Calculated properties

Formula & Space group & Case & Method & Remark & Initial-state Hf 4f BE shift vs. pristine bulk (one atom, 2.7 Å from defect center) [eV] & Initial-state Hf 4f BE shift vs. pristine bulk (one atom, 3.4 Å from defect center) [eV] & Average change in hafnium 4f binding energy from its perfect-crystal value for 2 atoms 3.7 Å from the defect center (initial-state approximation) [eV] \\
\hline
monoclinic HfO$_{2}$ & P2$_{1}$/c & pair made of N replacing O and Al replacing Hf (NO–AlHf), q = +2, 3-fold coordinated O site, host O–Hf bond lengths 2.04–2.14 Å & r2SCAN meta-GGA & such values missed their lab check, which had only other elements; the frozen core may make Hf's shifts 10 to 20% too large & 0.50 & 0.58 & 0.57 \\